Formula & Space group & System & Functional & Remark & Result \\
\hline
monoclinic ZrO2 & P21/c & (N_O–Ge_Zr) defect complex, charge 0, spin 1/2, on the O site with 3 Zr at a mean 2.09 Å, about C1 symmetry, nucleus: O with 3 Zr at 2.05 to 2.17 Å, 2.81 Å from the atom with the most spin & r2SCAN on HSE06 geometries & this charge is never the stable one & e²qQ/h for ¹⁷O 0.65 MHz; N↑ − N↓ in the atom's Voronoi cell 0.035 electrons \\
HfZrO4 & Pc & (W_Hf–La_Zr) defect complex, polar orthorhombic phase, Hf and Zr in alternate (001) planes, charge -2, spin 3/2, about C1 symmetry, nucleus: O with 1 Hf at 2.05 Å, 1 W at 2.11 Å, 1 Zr at 2.18 Å and 1 La at 2.83 Å, 2.11 Å from the atom with the most spin & HSE06 & the sign means little, as η is near 1 & e²qQ/h for ¹⁷O -1.97 MHz; EFG asymmetry parameter η 0.99 \\
α-Al2O3 & - & Cr_Al defect, charge +2, spin 1/2, about C1 symmetry, nucleus: O with 1 Cr at 1.68 Å and 3 Al at 1.99 to 2.23 Å, 1.68 Å from the atom with the most spin & HSE06 & the sign means little, as η is near 1 & e²qQ/h for ¹⁷O 1.67 MHz; EFG asymmetry parameter η 0.90 \\
polar orthorhombic HfO2 & Pca21 & (H_i–N_O) defect complex, charge -1, spin 1/2, on the O site with 3 Hf at a mean 2.10 Å, about C1 symmetry, nucleus: O with 1 H at 2.00 Å and 4 Hf at 2.12 to 2.24 Å, 2.21 Å from the atom with the most spin & PBEsol on HSE06 geometries & this charge is never the stable one; the electron may be partly the host's own; the sign means little, as η is near 1 & e²qQ/h for ¹⁷O 1.00 MHz \\
rock-salt MgO & - & (N_O–Li_Mg) defect complex, charge 0, spin 1, about C2v symmetry, nucleus: O with 6 Mg at 2.09 to 2.13 Å, 2.96 Å from the atom with the most spin, mean of 4 alike & PBEsol on HSE06 geometries & the sign means little, as η is near 1 & e²qQ/h for ¹⁷O -0.58 MHz \\
bixbyite In2O3 & - & (O_i–Hf_In) defect complex, charge 0, spin 1/2, on the In site with 6 O at a mean 2.19 Å, about C1 symmetry, nucleus: O with 3 In at 2.11 to 2.23 Å and 1 Hf at 2.16 Å, 2.49 Å from the atom with the most spin & r2SCAN on HSE06 geometries & this charge is never the stable one & e²qQ/h for ¹⁷O -0.86 MHz; N↑ − N↓ in the atom's Voronoi cell 0.026 electrons \\
alpha-quartz SiO2 & P3221 & Ge on Si's site next to interstitial Cu, charge +2, spin 1/2, about C1 symmetry, nucleus: O with 2 Si at 1.68 to 1.69 Å and 1 Cu at 1.90 Å, 1.9 Å from the atom with the most spin & r2SCAN on HSE06 geometries & - & e²qQ/h for ¹⁷O 5.36 MHz; N↑ − N↓ in the atom's Voronoi cell 0.065 electrons \\
beta-Ga2O3 & - & (N_O–Ge_Ga) defect complex, charge +1, spin 1/2, on the Ga site with 4 O at a mean 1.84 Å and the O site with 3 Ga at a mean 1.87 Å, about C1 symmetry, nucleus: O with 3 Ga at 1.84 to 1.94 Å, 2.93 Å from the atom with the most spin & r2SCAN on HSE06 geometries & - & e²qQ/h for ¹⁷O 5.91 MHz; N↑ − N↓ in the atom's Voronoi cell 0.033 electrons \\
cubic Y2O3 & Ia-3 & vacancy of Y next to interstitial H, charge -1, spin 1/2, on the Y site with 6 O at a mean 2.28 Å, about C1 symmetry, nucleus: O with 4 Y at 2.28 to 2.35 Å, 2.81 Å from the atom with the most spin & HSE06 & this charge is never the stable one; the sign means little, as η is near 1 & e²qQ/h for ¹⁷O 1.01 MHz; EFG asymmetry parameter η 0.90 \\